surface-hydroxylated (0001) α-Al2O3 (areal density of bridging OH = 15.3 nm⁻²), Al atom (in C4H10AlO4; bonded to O and C, and to 3 O of the surface) of the adsorbed product of the step O-AlMe(OiPr)* + O3 → O-AlMe(OCMe2-OOOH)* (earlier: AlMe2(OiPr) monomer binds at O-H and loses Me as CH4), coverage 0.73 × 10¹⁴ cm⁻² by HSE06 ΔSCF on r2SCAN+rVV10 geometries (remark: its lab check passed, but had no case like this; the product may have lower forms) => XPS chemical shift of Al 2p3/2 from the substrate component 0.15 eV
hydroxylated (001) face of anatase-phase TiO2 bearing 4.7 terminal OH groups per square nanometer, Al atom (in C4H10AlO; bonded to O and C, and to 2 O of the surface) of the adsorbed product of the step O-H* + AlMe2(OiPr) → O-AlMe(OiPr)* + CH4, coverage 0.78 × 10¹⁴ cm⁻² by r2SCAN ΔSCF on r2SCAN+rVV10 geometries (remark: not checked against measurements; the real surface's full reconstruction is left out; the product may have lower forms) => Al 2p3/2 core-electron binding energy shift (ΔCEBE) from Al attached to O and 2 C in gaseous (CH3)2AlOCH(CH3)2 -0.69 eV, initial-state part of the Al 2p3/2 shift (relative to Al bonded to O and 2 C in gaseous AlMe2(OiPr)) 0.59 eV, final-state part of the Al 2p3/2 core-level shift relative to Al bonded to O and 2 C in gas-phase AlMe2(OiPr) -1.28 eV
clean (0001) surface of α-quartz SiO2, reconstructed into siloxane bridges, Al atom (bonded to O and 2 C, and to O of the surface) of intact adsorbed AlMe2(OiPr), coverage 0.70 × 10¹⁴ cm⁻² by HSE06 ΔSCF on r2SCAN+rVV10 geometries (remark: not checked against measurements) => Al 2p3/2 core-electron binding energy shift (ΔCEBE) from Al attached to O and 2 C in gaseous (CH3)2AlOCH(CH3)2 -0.09 eV